DFT-PBEsol run on Au3Ca3Mg2 (space group P63/mcm), neutral antisite magnesium on the calcium sublattice (MgCa), 32-atom cell, μi = μi(pure element) finished: E_f = 0.42 eV
rMS-RPBEl run on La3P2S (space group P-3m1), neutral antisite phosphorus on the sulfur sublattice (PS), 54-atom cell, μi = μi(pure element) (remark: doubtful: it includes the strain energy of another functional's geometry) finished: E_f = 1.09 eV